formula  space group  case  functional  bulk modulus [GPa]
RuZr6Si2  P-62m  in the unit cell of Zr6RuGa2  DFT-r2SCAN  112
TiAlAgTe4  I-4  -  MACE-MPA-0 (machine-learned potential)  16